Computed values

According to PBE+D3(BJ), a two-dimensional crystal of In2GaS4 in P3m1, trigonal (2 layers) has an avg. NN distance rNN of 2.459 Å, a thickness between the outermost atoms of 22.29 Å and an average spacing between neighboring layers of 12.62 Å. According to GGA-PBE, a (10-10)-oriented NiCu2Al3 surface in P-3m1, trigonal (14.3 Å film) has a workfunction of 4.54 eV. According to MACE-MPA-0 (machine-learned potential), TiTaCoAl3 in Amm2, orthorhombic has a formation energy per atom of -0.32 eV/atom. According to GGA-PBEsol, a (0001)-oriented phenacite-type germanium nitride surface (4.6 Å film) has an avg. NN distance rNN of 1.788 Å, a geometric slab thickness excluding atomic radii of 3.838 Å and a minimum atomic pair distance r_min of 1.731 Å.